Simulation summary

| compound | space group | system | method | avg. 1NN radial relaxation around the defect (+ outward, − inward) [Å] | greatest distance moved by any host atom [Å] |
|---|---|---|---|---|---|
| α-tin | Fd-3m | neutral Sn vacancy (VSn), 32-atom cell | DFT-PBE | -0.585 | 0.585 |
| ZnSnAsSb | R3m | neutral Sb vacancy, 28-atom cell | DFT-PBEsol | -0.242 | 0.493 |
| CaN2 (calcium diazenide) | I4/mmm | neutral N vacancy (VN), 24-atom cell | DFT-r2SCAN | -0.392 | 0.392 |
| ordered Mg2Ge0.5Si0.5O4 | P3m1 | neutral antisite Si on the Mg sublattice (SiMg) (site 2 of 2), 28-atom cell | DFT-PBEsol | 0.039 | 0.131 |
| LaTeCl | Pnma | neutral Cl vacancy (VCl), 24-atom cell | DFT-PBEsol | -0.027 | 0.193 |
| ordered In0.6Ga0.4P0.6As0.4 | Cm | neutral antisite Ga on the In sublattice (GaIn) (next to 1 As and 3 P), 30-atom cell | DFT-PBE | -0.141 | 0.147 |
| spinel magnesium gallate | - | neutral Ga vacancy (VGa), 28-atom cell | DFT-PBE | 0.214 | 0.241 |
| In6PAs3Sb2 | P3m1 | neutral As-on-In antisite (site 1 of 6), 36-atom cell | DFT-PBE | -0.080 | 0.161 |
| Zn2TiO4 (zinc orthotitanate) | P4322 | neutral Ti vacancy (VTi), 28-atom cell | DFT-r2SCAN | 0.264 | 0.407 |
| KCu3O2 | R-3m | neutral Cu vacancy, 24-atom cell | DFT-PBEsol | 0.290 | 1.008 |
| ordered Cd0.5Zn0.5O | P4/mmm | neutral O vacancy (VO) (next to 4 Cd and 2 Zn), 32-atom cell | DFT-PBEsol | -0.055 | 0.150 |
| Sn2GeSi3N8 | Pm | neutral Si vacancy (site 2 of 3), 28-atom cell | DFT-PBE | 0.095 | 0.284 |
| alpha-aluminum | - | neutral Al vacancy (VAl), 27-atom cell | DFT-PBEsol | -0.034 | 0.034 |
| NbW2MoSe8 (niobium tungsten molybdenum selenide) | Pmm2 | neutral Se vacancy (VSe) (next to 2 Nb and 1 W), 24-atom cell | PBE+D3(BJ) | -0.110 | 0.147 |
| GeSi11 | P-4m2 | neutral Ge vacancy (VGe), 48-atom cell | DFT-PBE | -0.182 | 0.195 |
| half-Heusler ScPdSb | - | neutral Sc vacancy (VSc), 24-atom cell | DFT-r2SCAN | 0.049 | 0.049 |
| LiCrO2 (lithium chromium oxide) | C2/m | neutral antisite Cr on the Li sublattice (CrLi), 32-atom cell | DFT-PBE | -0.004 | 0.094 |
| In2Al5P7 (indium aluminum phosphide) | Cm | neutral In vacancy (VIn) (site 1 of 2), 42-atom cell | DFT-PBE | -0.286 | 0.424 |
| InCu7O4 (indium copper oxide) | P2/m | neutral O vacancy (VO) (3-fold site), 24-atom cell | DFT-PBEsol | -0.208 | 0.550 |
| ordered BaZr0.5Ti0.5O3 | P4mm | neutral O vacancy (VO) (next to 1 Ti), 30-atom cell | DFT-PBEsol | 0.404 | 0.404 |
| ordered In0.2Ga0.8P | Imm2 | neutral antisite In on the Ga sublattice (InGa) (site 2 of 2), 30-atom cell | DFT-PBE | 0.135 | 0.143 |
| TiS (titanium monosulfide) | P-6m2 | neutral S vacancy (VS), 36-atom cell | DFT-r2SCAN | 0.007 | 0.053 |
| Pb2MgSeTe2 | P3m1 | neutral Se-on-Pb antisite (next to 3 Se and 3 Te), 24-atom cell | DFT-PBEsol | 0.124 | 0.318 |
| SiC (silicon carbide) | I-4m2 | neutral C vacancy (VC), under +1% of biaxial strain in the (001) plane, 32-atom cell | DFT-PBEsol | -0.012 | 0.076 |
| Ta2Nb4AsP5 | Cm | neutral Nb-on-Ta antisite (site 2 of 2), 36-atom cell | DFT-PBE | -0.001 | 0.005 |
| In2AlP2Sb | P3m1 | neutral antisite Sb on the P sublattice (SbP) (site 4 of 4), 36-atom cell | DFT-PBEsol | 0.195 | 0.203 |
| ordered AlP0.25As0.5Sb0.25 | P-42m | neutral antisite As on the P sublattice (AsP), 64-atom cell | DFT-r2SCAN | 0.064 | 0.064 |
| ordered Mg0.5Cd0.5Ag | Fm-3m | neutral antisite Cd on the Mg sublattice (CdMg), 32-atom cell | DFT-r2SCAN | 0.017 | 0.017 |
| ordered Ba0.1Sr0.1Ca0.8 | P4/m | neutral Ca vacancy (VCa) (next to 1 Ba, 9 Ca and 2 Sr), 30-atom cell | DFT-PBEsol | -0.022 | 0.316 |
| Al-Os compound Al13Os4 | P-1 | neutral Al vacancy (VAl) (site 4 of 7), 34-atom cell | DFT-PBE | -0.125 | 0.569 |
| SrWO4 (strontium tungstate) | C2/c | neutral W vacancy (VW), 24-atom cell | DFT-r2SCAN | -0.494 | 0.553 |
| TiWN (titanium tungsten nitride) | P3m1 | neutral W vacancy (VW), 27-atom cell | DFT-PBEsol | 0.028 | 0.064 |